Computed values

## 3C polytype of SiC (F-43m) with gallium substituting for 3.12% of the silicon at a dopant density of 1.5×10²¹ cm⁻³, periodic array of neutral dopants, at the undoped r2SCAN lattice, no spin-orbit coupling
HSE06 on r2SCAN geometries results
remark: this method missed its lab check
calculated host band gap change from the same number of free holes alone (jellium countercharge, no dopant atoms): -0.004 eV
optical effective mass for the same hole doping modelled by a uniform neutralising background instead of dopants: 0.679 m_e
unscreened plasma energy of the pristine host with as many holes and a uniform compensating background charge: 1.75 eV